Computed values

We ran r²SCAN on Co0.55Fe0.25Ti0.1B0.1 amorphous alloy (remark: a learned potential made the glass) and found that its harmonic lattice specific heat C_V at 500 K is 0.458 J/g·K and its harmonic lattice specific heat C_V at 600 K is 0.464 J/g·K.